- interstitial O at the interface between SiO₂ and Si₀.₇₅Ge₀.₂₅(001) strained to the Si lattice, d = 3.7 Å into a-SiO₂ (interface 2), coordination 1 O + 1 Si for charge 0 and 2 Si for charge -2: DFT-HSE06 (remark: one site in one model; one charge is only metastable; its depth differs with its charge; this method missed its lab check) transition level above valence band of Si0.75Ge0.25 (0/-1) -0.14 eV, transition level below conduction band of Si0.75Ge0.25 (0/-1) 1.05 eV, transition level above valence band of amorphous SiO2 (0/-1) 4.03 eV, transition level below conduction band of amorphous SiO2 (0/-1) 3.44 eV
- Ti on Si's site near the interface of pseudomorphic Si0.75Ge0.25 on Si(001), 2.1 Å into the Si0.75Ge0.25 from interface 1, at a site bonded to 4 Si: DFT-HSE06 (remark: one site in one model) transition level above valence band of Si0.75Ge0.25 (0/-1) 0.62 eV, transition level below conduction band of Si0.75Ge0.25 (0/-1) 0.30 eV, transition level above valence band of Si (0/-1) 0.88 eV, transition level below conduction band of Si (0/-1) 0.25 eV